Calculated properties

When decomposition of adsorbed Al(CH2CHCH2)Cl2 to adsorbed AlCl2 and adsorbed CH2CHCH2 on Al/Co-terminated CoAl(110) is calculated with harmonic transition-state theory on rev-vdW-DF2 (remark: this method missed its lab check on barriers; the saddle has no imaginary mode on a rigid slab), the log10(kf/s⁻¹) at 200 °C is 12.5, the log10(kf/s⁻¹) at 300 °C is 12.5, the log10(kf/s⁻¹) at 400 °C is 12.5, the log₁₀(k_−1/s⁻¹), reverse step, per site with θ = 1 for each reacting adsorbate, T = 300 °C is 11.0 and the log10 of the reactive sticking coefficient at 300 °C is 0.0.

We ran harmonic transition-state theory on RPBE//rev-vdW-DF2 on decomposition of adsorbed COOH to adsorbed CO and adsorbed OH on Al/Ir-terminated IrAl(110) and found that its log10(kf/s⁻¹) at 200 °C is 4.6, its log10(kf/s⁻¹) at 300 °C is 6.1, its log10(kf/s⁻¹) at 400 °C is 7.1 and its log₁₀(k_−1/s⁻¹), reverse step, per site with θ = 1 for each reacting adsorbate, T = 300 °C is -2.5.

When the step in which adsorbed CCHOH and adsorbed O react to give adsorbed CCHO and adsorbed OH on Ru(0001) is calculated with harmonic transition-state theory on optB88-vdW//rev-vdW-DF2 (remark: the same calculation in rev-vdW-DF2 missed its lab check on barriers), the log₁₀(k1/s⁻¹), forward step, per site with θ = 1 for each adsorbed reactant, T = 200 °C is 7.6, the log₁₀(k1/s⁻¹), forward step, per site with θ = 1 for each adsorbed reactant, T = 300 °C is 8.7 and the log₁₀(k1/s⁻¹), forward step, per site with θ = 1 for each adsorbed reactant, T = 400 °C is 9.4.

When the reaction CH3CCHC(CH3)O* → CH3CCHCCH3* + O* on Al-terminated RuAl(100) is calculated with harmonic transition-state theory on rev-vdW-DF2 (remark: this method missed its lab check on barriers), the log10(kf/s⁻¹) at 200 °C is 7.7, the log10(kf/s⁻¹) at 300 °C is 8.6, the log10(kf/s⁻¹) at 400 °C is 9.3 and the log₁₀(k_−1/s⁻¹), reverse step, per site with θ = 1 for each reacting adsorbate, T = 300 °C is 3.8.

When CHNH2* → CHNH* + H* on Si-terminated HfSi(210) (b < c < a) is calculated with harmonic transition-state theory on RPBE//rev-vdW-DF2, the log10(kf/s⁻¹) at 200 °C is -0.3, the log10(kf/s⁻¹) at 300 °C is 2.1, the log10(kf/s⁻¹) at 400 °C is 3.8 and the log₁₀(k_−1/s⁻¹), reverse step, per site with θ = 1 for each reacting adsorbate, T = 300 °C is 3.9.

We ran harmonic transition-state theory on optB88-vdW//rev-vdW-DF2 on the reaction Ru(acac)(CO)2* → Ru(acac)(CO)* + CO* on Ru/Si-terminated CsCl-type RuSi(110) (acac: acetylacetonate) (remark: the same calculation in rev-vdW-DF2 missed its lab check on barriers) and found that its log10(kf/s⁻¹) at 200 °C is 8.7, its log10(kf/s⁻¹) at 300 °C is 9.6, its log10(kf/s⁻¹) at 400 °C is 10.3 and its log₁₀(k_−1/s⁻¹), reverse step, per site with θ = 1 for each reacting adsorbate, T = 300 °C is 8.0.

We ran harmonic transition-state theory on rev-vdW-DF2 on dissociation of adsorbed Ir(cyclo[CCH2CH2CHCHCH2CH2CH]) into Ir* and cyclo[CCH2CH2CHCHCH2CH2CH]* on Ir(211) (remark: this method missed its lab check on barriers; a much lower path may exist) and found that its log10(kf/s⁻¹) at 200 °C is -4.9, its log10(kf/s⁻¹) at 300 °C is -1.6, its log10(kf/s⁻¹) at 400 °C is 0.8 and its log₁₀(k_−1/s⁻¹), reverse step, per site with θ = 1 for each reacting adsorbate, T = 300 °C is 1.1.

We ran harmonic transition-state theory on r2SCAN+rVV10//rev-vdW-DF2 on the step in which adsorbed CH2C(O)CHC(CH)O and adsorbed O react to give adsorbed CH2C(O)CHC(C)O and adsorbed OH on Mo(111) (remark: the same calculation in rev-vdW-DF2 missed its lab check on barriers) and found that its log₁₀(k1/s⁻¹), forward step, per site with θ = 1 for each adsorbed reactant, T = 200 °C is 2.9, its log₁₀(k1/s⁻¹), forward step, per site with θ = 1 for each adsorbed reactant, T = 300 °C is 4.7, its log₁₀(k1/s⁻¹), forward step, per site with θ = 1 for each adsorbed reactant, T = 400 °C is 5.9 and its log₁₀(k_−1/s⁻¹), reverse step, per site with θ = 1 for each reacting adsorbate, T = 300 °C is 2.2.